{"compound": "cubic GaAs", "system": "Na_Ga center, in its lowest form at each charge", "method": "DD-r2SCAN", "remark": "the spin is unsure", "transition level above valence band (0/-1) [eV]": 0.22, "pressure coefficient of the transition level's height above the valence band (0/-1) [meV/GPa]": -5, "pressure coefficient of the transition level's depth below the conduction band (0/-1) [meV/GPa]": 119}
{"compound": "zinc-blende CdTe", "space_group": "F-43m", "system": "Ti on Cd's site", "method": "r2SCAN+rVV10 with HSE06 band edges", "remark": "spin-orbit coupling matters here, and is left out; less sure for a partly filled d or f shell; this method missed its lab check", "transition level above valence band (+2/+1) [eV]": 0.33, "transition level below conduction band (+2/+1) [eV]": 1.25, "transition level above valence band (+1/0) [eV]": 0.89, "transition level below conduction band (+1/0) [eV]": 0.69}
{"compound": "wurtzite AlN", "space_group": "P63mc", "system": "Ti on Al's site next to interstitial H, net spin 1 μB at charge +1 and 0 μB at charge 0, in a metastable form at charge +1", "method": "HSE06", "remark": "one charge is never the lowest (negative U)", "transition level above valence band (+1/0) [eV]": 1.28, "transition level below conduction band (+1/0) [eV]": 4.32}
{"compound": "MgO", "space_group": "Fm-3m", "system": "Al on Mg's site next to a vacancy of Mg, in its lowest form at each charge", "method": "DD-r2SCAN", "remark": "not checked against measurements", "transition level above valence band (+1/0) [eV]": 1.57, "pressure coefficient of the transition level's height above the valence band (+1/0) [meV/GPa]": -5, "pressure coefficient of the transition level's depth below the conduction band (+1/0) [meV/GPa]": 70}
{"compound": "3R-MoS₂", "system": "Pd_Mo center", "method": "HSE06", "remark": "less sure for a partly filled d or f shell; a charge may not be stable; a lower state may be missing", "transition level above valence band (-1/-2) [eV]": 1.14, "transition level below conduction band (-1/-2) [eV]": 0.16}
{"compound": "monoclinic ZrO₂", "space_group": "P2₁/c, monoclinic", "system": "Pd_Zr center, net spin 1 μB at charge -3 and 0 μB at charge -4", "method": "r2SCAN", "remark": "it has rearranged away from the named sites; this method missed its lab check", "transition level above valence band (-3/-4) [eV]": 3.69, "transition level below conduction band (-3/-4) [eV]": 0.46}
{"compound": "C-type Dy₂O₃", "system": "Niᵢ center", "method": "r2SCAN with HSE06 band edges", "remark": "a lower state may be missing; less sure for a partly filled d or f shell; an unsure finite-size correction; the carriers may be the host's own; a charge may not be stable; the host's gap may be too narrow", "transition level above valence band (+4/+3) [eV]": 0.33, "transition level below conduction band (+4/+3) [eV]": 5.12}
{"compound": "HfZrO₄", "space_group": "Pc, monoclinic", "system": "Nᵢ center, net spin 0 μB at charge +5 and 1 μB at charge +4, in a metastable form at charge +5", "method": "r2SCAN", "remark": "one charge is never the lowest (negative U); an unsure charge correction; one charge would lose its carrier to a band; a lower structure may be missing; the host itself traps this carrier about as well; this method missed its lab check", "transition level above valence band (+5/+4) [eV]": -0.41, "transition level below conduction band (+5/+4) [eV]": 4.88}
{"compound": "alpha-quartz SiO₂", "system": "Hᵢ–Sn_Si, net spin 1 μB at charge 0 and 0 μB at charge -1", "method": "HSE06", "remark": "it has rearranged away from the named sites", "transition level above valence band (0/-1) [eV]": 4.42, "transition level below conduction band (0/-1) [eV]": 3.40}
{"compound": "alpha-quartz GeO₂", "space_group": "P3₁21, trigonal", "system": "Niᵢ center", "method": "DD-RSH-CAM", "remark": "a lower state may be missing; less sure for a partly filled d or f shell; the carriers may be the host's own; a charge may not be stable; the host's gap may be too wide; this method missed its lab check", "transition level above valence band (+3/+2) [eV]": 1.28, "transition level below conduction band (+3/+2) [eV]": 7.09}
{"compound": "4H-SiC", "space_group": "P6₃mc, hexagonal", "system": "Nᵢ–As_Si, in its lowest form at each charge", "method": "r2SCAN", "remark": "its two charges lie on unlike sites or axes; not checked against measurements", "transition level above valence band (+1/0) [eV]": 1.26, "pressure coefficient of the transition level's height above the valence band (+1/0) [meV/GPa]": -8, "pressure coefficient of the transition level's depth below the conduction band (+1/0) [meV/GPa]": 10}
{"compound": "wurtzite ZnO", "system": "Pb_Zn center, in its lowest form at each charge", "method": "DD-r2SCAN", "remark": "not checked against measurements", "transition level above valence band (+1/0) [eV]": 1.88, "pressure coefficient of the transition level's height above the valence band (+1/0) [meV/GPa]": -1, "pressure coefficient of the transition level's depth below the conduction band (+1/0) [meV/GPa]": 16}
{"compound": "Ge₄SeS₃", "space_group": "P-1, triclinic", "system": "Ta_Ge center, an ordered alloy, on the 2i site with 3 S neighbours at a mean 2.44 Å", "method": "HSE06", "remark": "spin-orbit coupling matters here, and is left out; less sure for a partly filled d or f shell", "transition level above valence band (+2/+1) [eV]": 0.36, "transition level below conduction band (+2/+1) [eV]": 1.27, "transition level above valence band (+1/0) [eV]": 0.74, "transition level below conduction band (+1/0) [eV]": 0.89, "transition level above valence band (0/-1) [eV]": 1.16, "transition level below conduction band (0/-1) [eV]": 0.48}
{"compound": "InAl7N8", "space_group": "Cm", "system": "Pt on Al's site, an ordered alloy, on the 2a site with 4 N neighbours at a mean 1.91 Å", "method": "r2SCAN with HSE06 band edges", "remark": "spin-orbit coupling matters here, and is left out; less sure for a partly filled d or f shell; the host's gap may be too narrow", "transition level above valence band (+2/+1) [eV]": 0.61, "transition level below conduction band (+2/+1) [eV]": 3.92, "transition level above valence band (+1/0) [eV]": 1.52, "transition level below conduction band (+1/0) [eV]": 3.01, "transition level above valence band (0/-1) [eV]": 2.64, "transition level below conduction band (0/-1) [eV]": 1.89}
{"compound": "Si₂CN₄", "space_group": "Aea2, orthorhombic", "system": "Re_Si center", "method": "r2SCAN with HSE06 band edges", "remark": "spin-orbit coupling matters here, and is left out; less sure for a partly filled d or f shell; the host's gap may be too narrow", "transition level above valence band (+2/+1) [eV]": 0.95, "transition level below conduction band (+2/+1) [eV]": 4.82, "transition level above valence band (+1/0) [eV]": 2.44, "transition level below conduction band (+1/0) [eV]": 3.33, "transition level above valence band (0/-1) [eV]": 3.96, "transition level below conduction band (0/-1) [eV]": 1.81}
{"compound": "an adatom of S on free-standing monolayer 1T-PtSe2", "method": "r2SCAN+rVV10 with spin–orbit coupling", "remark": "such values missed their lab check", "transition level above valence band (0/-1) [eV]": 1.99, "transition level below conduction band (0/-1) [eV]": -0.59, "transition level relative to the vacuum level (0/-1) [eV]": -3.76}
{"compound": "Al4Sb3As", "space_group": "P-43m", "system": "Pd on Al's site, an ordered alloy", "method": "G₀W₀@r2SCAN + r2SCAN+rVV10 relaxation energies", "remark": "spin-orbit coupling matters here, and is left out; less sure for a partly filled d or f shell; not converged with the cell's size; not checked against measurements", "transition level above valence band (+1/0) [eV]": 0.34}
{"compound": "C", "space_group": "Fd-3m, cubic", "system": "Cr_C center, in its lowest form at each charge", "method": "r2SCAN", "transition level above valence band (0/-1) [eV]": 3.63, "pressure coefficient of the transition level's height above the valence band (0/-1) [meV/GPa]": 1, "pressure coefficient of the transition level's depth below the conduction band (0/-1) [meV/GPa]": 4}
{"compound": "WO₃", "space_group": "P2₁/c, monoclinic", "system": "N_O center, on the 4e site with 2 W neighbours at a mean 1.97 Å", "method": "r2SCAN with HSE06 band edges + a polaron self-interaction correction", "remark": "an unsure finite-size correction; the host's gap is unsure; this method missed its lab check", "transition level above valence band (+5/+4) [eV]": 1.48, "transition level below conduction band (+5/+4) [eV]": 1.62}
{"compound": "wurtzite GaN", "space_group": "P63mc", "system": "As on N's site next to Ca on Ga's site, in its lowest form at each charge", "method": "DD-r2SCAN", "remark": "its two charges lie on unlike sites or axes; not checked against measurements", "transition level above valence band (+1/0) [eV]": 0.81, "pressure coefficient of the transition level's height above the valence band (+1/0) [meV/GPa]": 5, "pressure coefficient of the transition level's depth below the conduction band (+1/0) [meV/GPa]": 33}
{"compound": "ScAl₇N₈", "space_group": "Cm, monoclinic", "system": "Mg_Al center, an ordered alloy, on the 2a site with 4 N neighbours at a mean 1.91 Å", "method": "DD-RSH-CAM", "remark": "the carriers may be the host's own; a charge may not be stable; this method missed its lab check", "transition level above valence band (+1/0) [eV]": 0.96, "transition level below conduction band (+1/0) [eV]": 5.04}
{"compound": "monoclinic HfO₂", "system": "Al_Hf–Al_Hf, net spin 1 μB at charge +1 and 0 μB at charge 0", "method": "r2SCAN", "remark": "the same atoms are lower as another defect; this method missed its lab check", "transition level above valence band (+1/0) [eV]": 0.18, "transition level below conduction band (+1/0) [eV]": 4.41}
{"compound": "rhombohedral LaAlO₃", "system": "Cu_Al center, net spin 0 μB at charge +2 and 1 μB at charge +1", "method": "DD-r2SCAN", "remark": "the spin is unsure", "transition level above valence band (+2/+1) [eV]": 0.40, "transition level below conduction band (+2/+1) [eV]": 5.84}
{"compound": "α-Al2O3", "space_group": "R-3c", "system": "C on Al's site next to Ca on Al's site, in its lowest form at each charge", "method": "r2SCAN", "remark": "not checked against measurements", "transition level above valence band (-1/-2) [eV]": 4.49, "pressure coefficient of the transition level's height above the valence band (-1/-2) [meV/GPa]": 14, "pressure coefficient of the transition level's depth below the conduction band (-1/-2) [meV/GPa]": 36}